Computed values

At the r2SCAN level, a neutral selenium-site vacancy (3-fold site) in Ga2Se3 in I41md (Ga-rich limit, 40-atom supercell) shows an E_form of 1.17 eV.
At the HSE06 level, a neutral Hg-on-I antisite (site 4 of 5) in AgHg2I5 in P1 (32-atom cell, from the pure elements) (remark: doubtful: it includes the strain energy of another functional's geometry) shows an E_form of 1.51 eV.
According to r2SCAN+rVV10, a neutral palladium-site vacancy in WPd2 in Immm (Pd-rich limit, 27-atom supercell) has an E_form of 2.75 eV.
According to r2SCAN, a neutral In vacancy in YScZnIn in F-43m (32-atom cell, from the pure elements) has an E_form of 1.90 eV.
At the LDA level, a neutral Te-on-S antisite (site 1 of 3) in Pb4S3Te in Pm (32-atom cell, from the pure elements) shows an E_form of 0.49 eV.
According to MACE-MPA-0 (machine-learned potential), a neutral palladium antisite on the gallium site in Pd4Cu3Ga in I4/mmm (32-atom cell, chemical potentials of the pure elements) has an E_form of 1.95 eV.
At the PBEsol level, a neutral hafnium antisite on the zirconium site in ordered Hf0.5Zr0.5Ge in R-3m (28-atom cell, chemical potentials of the pure elements) shows an E_form of 0.33 eV.
At the MACE-MPA-0 (machine-learned potential) level, a neutral As vacancy (site 5 of 5) in Ga3Al3As5Sb in Pm (24-atom cell, from the pure elements) shows an E_form of 3.25 eV.
According to PET-OMat-S (machine-learned potential), a neutral gallium antisite on the antimony site (site 1 of 2) in ordered GaP0.5Sb0.5 in P1 (32-atom cell, chemical potentials of the pure elements) has an E_form of 1.06 eV.
According to LDA, a neutral carbon-site vacancy (site 5 of 5) in NbSi4C5 in P3m1 (70-atom cell, chemical potentials of the pure elements) (remark: doubtful: it includes the strain energy of another functional's geometry) has an E_form of 3.73 eV.
At the MACE-MPA-0 (machine-learned potential) level, a neutral aluminum antisite on the silver site in Ni3AgAl4 in P4/mmm (32-atom cell, chemical potentials of the pure elements) shows an E_form of 0.33 eV.
At the PET-OMat-S (machine-learned potential) level, a neutral hydrogen interstitial defect in Ti4MnSe8 in I-4m2 (26-atom cell, chemical potentials of the pure elements) shows an E_form of 0.41 eV.
At the HSE06 level, a neutral antimony antisite on the gallium site (site 2 of 5) in InGa5P3Sb3 in P1 (24-atom cell, chemical potentials of the pure elements) (remark: doubtful: it includes the strain energy of another functional's geometry) shows an E_form of 2.34 eV.
According to MACE-MPA-0 (machine-learned potential), a neutral platinum antisite on the tin site in RhPtPdSn in Pmmm (32-atom cell, chemical potentials of the pure elements) has an E_form of 1.89 eV.
At the TM level, a neutral palladium-site vacancy in Pd2NiTe6 in P-31m (27-atom cell, chemical potentials of the pure elements) (remark: doubtful: it includes the strain energy of another functional's geometry) shows an E_form of 1.56 eV.
According to r2SCAN, a neutral platinum antisite on the tellurium site in PtSnTe in Pca21 (24-atom cell, chemical potentials of the pure elements) has an E_form of 1.77 eV.